Computed values

DFT (r2SCAN) predicts that ZrTi₂Ni₃Si₃ (zirconium titanium nickel silicide) (P3m1, #156) (remark: without LO-TO splitting) has a highest zone-center phonon frequency of 359 cm⁻¹.